MgNiIr$_2$ (space group C2/m), 193Ir Mössbauer resonance by DFT-r2SCAN => electric quadrupole splitting at the iridium nucleus 0.98 mm/s, principal component of the electric field gradient at the iridium site 6.13 ×10²¹ V/m², η of the EFG at Ir 0.49
Pd$_2$Ag$_6$Au (space group P4$_2$/mnm), 197Au Mössbauer resonance by DFT-r2SCAN => electric quadrupole splitting at the gold nucleus 0.77 mm/s, principal component of the electric field gradient at the gold site 7.25 ×10²¹ V/m², η of the EFG at Au 0.10
Sr3Ir2Ga2 (space group Pbcm), 193Ir Mössbauer spectrum by DFT-r2SCAN => electric quadrupole splitting at the iridium nucleus -4.42 mm/s, principal component of the electric field gradient at the iridium site -25.6 ×10²¹ V/m², η of the EFG at Ir 0.87
LaAuZn (space group P$\bar{6}$m2), 197Au Mössbauer resonance by DFT-r2SCAN => electric quadrupole splitting at the gold nucleus 4.68 mm/s, principal component of the electric field gradient at the gold site 44.1 ×10²¹ V/m², η of the EFG at Au 0.00
NdAuGe (space group P6$_3$mc), 197Au Mössbauer resonance by DFT-r2SCAN => electric quadrupole splitting at the gold nucleus 3.91 mm/s, principal component of the electric field gradient at the gold site 36.8 ×10²¹ V/m², η of the EFG at Au 0.00
CsAu(IO$_3$)$_4$ (space group C2), 197Au Mössbauer resonance by DFT-r2SCAN => electric quadrupole splitting at the gold nucleus 1.38 mm/s, principal component of the electric field gradient at the gold site 12.9 ×10²¹ V/m², η of the EFG at Au 0.24
TiIr$_4$Zn$_2$Ge (space group P4/mmm), 193Ir Mössbauer resonance by DFT-r2SCAN => electric quadrupole splitting at the iridium nucleus 0.38 mm/s, principal component of the electric field gradient at the iridium site 2.49 ×10²¹ V/m², η of the EFG at Ir 0.16
MnAuSe2 (space group Ibam), 197Au Mössbauer spectrum by r2SCAN+rVV10 => electric quadrupole splitting at the gold nucleus -4.33 mm/s, principal component of the electric field gradient at the gold site -40.0 ×10²¹ V/m², η of the EFG at Au 0.37
BiAlIrO$_6$ (space group P$\bar{3}$1c), 193Ir Mössbauer resonance by DFT-r2SCAN => electric quadrupole splitting at the iridium nucleus 1.00 mm/s, principal component of the electric field gradient at the iridium site 6.42 ×10²¹ V/m², η of the EFG at Ir 0.23
PdPtAu (space group P3m1), 197Au Mössbauer resonance by DFT-r2SCAN => electric quadrupole splitting at the gold nucleus -0.07 mm/s, principal component of the electric field gradient at the gold site -0.63 ×10²¹ V/m², η of the EFG at Au 0.00
SrAuScTe$_3$ (space group P2$_1$/m), 197Au Mössbauer resonance by r2SCAN+rVV10 => electric quadrupole splitting at the gold nucleus 0.89 mm/s, principal component of the electric field gradient at the gold site 7.71 ×10²¹ V/m², η of the EFG at Au 0.73
Ti$_2$Mn$_2$IrPtAl$_2$ (space group P$\bar{4}$m2), 193Ir Mössbauer resonance by DFT-r2SCAN => electric quadrupole splitting at the iridium nucleus -0.43 mm/s, principal component of the electric field gradient at the iridium site -2.81 ×10²¹ V/m², η of the EFG at Ir 0.00
CaIrIn$_4$ (space group Pmma), 193Ir Mössbauer resonance by DFT-r2SCAN => electric quadrupole splitting at the iridium nucleus -0.19 mm/s, principal component of the electric field gradient at the iridium site -1.21 ×10²¹ V/m², η of the EFG at Ir 0.43
Ca$_3$Au$_2$Sn$_2$ (space group C2/m), 197Au Mössbauer resonance by DFT-r2SCAN => electric quadrupole splitting at the gold nucleus 4.78 mm/s, principal component of the electric field gradient at the gold site 43.8 ×10²¹ V/m², η of the EFG at Au 0.43
CuIrF6 (space group C2/c), 193Ir Mössbauer spectrum by DFT-r2SCAN => electric quadrupole splitting at the iridium nucleus -4.83 mm/s, principal component of the electric field gradient at the iridium site -31.1 ×10²¹ V/m², η of the EFG at Ir 0.19
LaAu$_2$Ga$_2$ (space group I4/mmm), 197Au Mössbauer resonance by DFT-r2SCAN => electric quadrupole splitting at the gold nucleus -0.42 mm/s, principal component of the electric field gradient at the gold site -3.93 ×10²¹ V/m², η of the EFG at Au 0.00
Pd$_5$Cu$_4$Au (space group P4/mmm), 197Au Mössbauer resonance by DFT-r2SCAN => electric quadrupole splitting at the gold nucleus 0.03 mm/s, principal component of the electric field gradient at the gold site 0.32 ×10²¹ V/m², η of the EFG at Au 0.00
Sc$_2$CoAuGa$_4$ (space group Amm2), 197Au Mössbauer resonance by DFT-r2SCAN => electric quadrupole splitting at the gold nucleus 1.73 mm/s, principal component of the electric field gradient at the gold site 15.8 ×10²¹ V/m², η of the EFG at Au 0.45
RuIrTe$_6$ (space group P$\bar{1}$), 193Ir Mössbauer resonance by r2SCAN+rVV10 => electric quadrupole splitting at the iridium nucleus 0.68 mm/s, principal component of the electric field gradient at the iridium site 3.98 ×10²¹ V/m², η of the EFG at Ir 0.80
BaIrGa3 (space group Imma), 193Ir Mössbauer spectrum by DFT-r2SCAN => electric quadrupole splitting at the iridium nucleus -1.77 mm/s, principal component of the electric field gradient at the iridium site -10.9 ×10²¹ V/m², η of the EFG at Ir 0.55
AuGaGe (space group P6$_3$mc), 197Au Mössbauer resonance by DFT-r2SCAN => electric quadrupole splitting at the gold nucleus 4.23 mm/s, principal component of the electric field gradient at the gold site 39.9 ×10²¹ V/m², η of the EFG at Au 0.00
CaIrGa$_2$Al$_2$ (space group Pmma), 193Ir Mössbauer resonance by DFT-r2SCAN => electric quadrupole splitting at the iridium nucleus 0.22 mm/s, principal component of the electric field gradient at the iridium site 1.22 ×10²¹ V/m², η of the EFG at Ir 0.98
ZrRhIrGa (space group I$\bar{4}$m2), 193Ir Mössbauer resonance by DFT-r2SCAN => electric quadrupole splitting at the iridium nucleus 1.42 mm/s, principal component of the electric field gradient at the iridium site 9.21 ×10²¹ V/m², η of the EFG at Ir 0.00
AuIrS$_2$ (space group R$\bar{3}$m), 197Au Mössbauer resonance by DFT-r2SCAN => electric quadrupole splitting at the gold nucleus -5.22 mm/s, principal component of the electric field gradient at the gold site -49.3 ×10²¹ V/m², η of the EFG at Au 0.00